DFT results

non-crystalline InGaZnO4, Ga atom (bonded to 4 O; 2.97 Å from the defect) at an O vacancy (charge +2; the missing O was bonded to 2 In and 1 Ga; nearest metals Ga at 2.4 Å, In at 2.5 Å, In at 2.5 Å, Ga at 3.0 Å and Zn at 3.1 Å) by r²SCAN (remark: not checked against measurements; a learned potential made the glass; without the cell's charged background, about 0.2 eV higher per unit of positive charge; with the core hole its sign may differ) → initial-state Ga 1s binding-energy shift (relative to its element's mean in the defect-free film) 0.03 eV, initial-state Ga 1s binding-energy shift (relative to the same atom without the defect) 0.24 eV